DFT results

When the (021) twin boundary in the monoclinic phase of ZrO2 is calculated with r2SCAN (remark: a lower structure may exist; may depend on the cell's size), the shortest O-O distance is 2.44 angstrom, the smallest O-Zr interatomic separation is 1.88 angstrom and the shortest Zr-Zr distance is 3.19 angstrom. When the [010](102) symmetrical tilt boundary in rutile-type SnO2 is calculated with r2SCAN, the shortest O-O distance is 2.57 angstrom, the smallest O-Sn interatomic separation is 1.96 angstrom and the shortest Sn-Sn distance is 2.90 angstrom. When Th2S3-type Ti2O3 (Pnma) is calculated with rev-vdW-DF2, the minimum O-O distance is 2.393 angstrom, the nearest O–Ti separation is 1.995 angstrom and the minimum Ti-Ti distance is 2.836 angstrom. We ran r2SCAN on the Σ13 (320)[001] symmetric tilt grain boundary in rutile TiO2 (remark: may depend on the cell's size) and found that its shortest O-O distance is 2.43 angstrom, its smallest O-Ti interatomic separation is 1.74 angstrom and its shortest Ti-Ti distance is 2.95 angstrom. When epsilon-TiO is calculated with rev-vdW-DF2, the minimum O-O distance is 2.659 angstrom, the nearest O–Ti separation is 1.968 angstrom and the minimum Ti-Ti distance is 2.857 angstrom. We ran rev-vdW-DF2 on alpha-V2O5 (remark: has imaginary modes) and found that its minimum O-O distance is 2.383 angstrom, its nearest O–V separation is 1.587 angstrom and its minimum V-V distance is 3.118 angstrom.